rhombohedral AlLaO3, La-site Be; r²SCAN with HSE06 band edges + a polaron self-interaction correction (remark: such peaks were too low in GaN; this method missed its lab check on levels); PL peak position for radiative electron capture by the 0 charge state: 3.36 eV
CdMg3Te4 in P-43m, cubic, Cd-site Ti, chemically ordered alloy; r²SCAN+rVV10 with HSE06 band edges (remark: such peaks were too low in GaN; this method missed its lab check on levels); PL peak position for radiative electron capture by the +1 charge state: 1.18 eV
BN in F-43m, Er on B's site; r²SCAN with HSE06 band edges + a polaron self-interaction correction (remark: not converged with the cell's size; such peaks were too low in GaN); PL peak position for radiative electron capture by the +1 charge state: 4.53 eV
Zn3MgSe4 in P-43m, cubic, Mg-site Ta, chemically ordered alloy; r²SCAN with HSE06 band edges (remark: such peaks were too low in GaN); PL peak position for radiative electron capture by the +2 charge state: 1.26 eV
Aurivillius-phase SrBi2Ta2O9 in Cmc21, Mo on Ta's site; r²SCAN with HSE06 band edges (remark: such peaks were too low in GaN); luminescence peak if a centre of charge 0 captures a hole radiatively: 1.82 eV
stibnite Sb2S3 in Pnma, interstitial Ru; r²SCAN+rVV10 with HSE06 band edges (remark: a lower state may be missing; such peaks were too low in GaN); luminescence peak if a centre of charge -2 captures a hole radiatively: 0.68 eV
Al3InP4 in P-43m, cubic, Ru at an interstitial site, chemically ordered alloy; r²SCAN with HSE06 band edges (remark: a lower state may be missing; such peaks were too low in GaN); luminescence peak if a centre of charge 0 captures a hole radiatively: 1.07 eV
GaInZnO4 in R3m, rhombohedral, Co at an interstitial site; r²SCAN with HSE06 band edges (remark: a lower state may be missing; such peaks were too low in GaN); luminescence peak if a centre of charge +1 captures a hole radiatively: 1.76 eV
Al7BN8 in Cm, monoclinic, Mo at an interstitial site, chemically ordered alloy; r²SCAN with HSE06 band edges (remark: a lower state may be missing; such peaks were too low in GaN); PL peak position for radiative electron capture by the +1 charge state: 1.98 eV
AlGa3P4 in P-43m, cubic, Mg at an interstitial site, chemically ordered alloy; r²SCAN with HSE06 band edges (remark: a lower state may be missing; such peaks were too low in GaN); luminescence peak if a centre of charge 0 captures a hole radiatively: 0.53 eV
antimonselite (Sb2Se3), Sb-site Ag, at the 4c position, 6 × Se at ⟨d⟩ = 2.95 Å; r²SCAN+rVV10 with HSE06 band edges (remark: a lower state may be missing; a charge may not be stable; such peaks were too low in GaN); PL peak position for radiative electron capture by the -1 charge state: 0.73 eV
ZnTe in F-43m, cubic, Zn-site Pd; r²SCAN+rVV10 with HSE06 band edges (remark: such peaks were too low in GaN); PL peak position for radiative electron capture by the 0 charge state: 1.23 eV